CoPtAl6 in P-6m2 by DFT-LDA -> V/N 14 Å³/atom
CoAg5Al in I4mm by PET-OMat-S (machine-learned potential) -> V/N 16 Å³/atom
NbNi5Pd3 in Imm2 by MACE-MPA-0 (machine-learned potential) -> V/N 13 Å³/atom
Cd2ZnSb2 in P3m1 by PET-MAD-S 1.6 (machine-learned potential) -> V/N 26 Å³/atom